MgSr<sub>2</sub>Sb<sub>2</sub> (Cmc2<sub>1</sub>); r2SCAN; hole effective mass (harmonic mean over directions) 0.344 m₀